First-principles data

- CaMg2As2O8 (R-3): TASK calculated band gap Eg 5.4 eV
- Ga3Al2P4Sb (Imm2): MN15 calculated band gap Eg 2.9 eV
- GeC (R3m), at the lattice parameters of SiC: HSE06 calculated band gap Eg 2.9 eV
- Ta5Rh (Cmmm), +3% uniaxial strain along [100]: PBEsol calculated band gap Eg 0.0 eV